Simulation summary

## MgCdB4H16 (Cmm2)
PBEsol results
E$_f$: -0.1 eV/atom

## chalcopyrite CdSiAs2 (I-42d)
PBEsol results
E$_f$: -0.1 eV/atom
experimental value: formation enthalpy -74.5 kJ/mol

## As1 I1 Mg2 (#156)
PBEsol results
E$_f$: -0.8 eV/atom

## Ge2BiSbTeSe4 (Cm)
PBEsol results
E$_f$: -0.2 eV/atom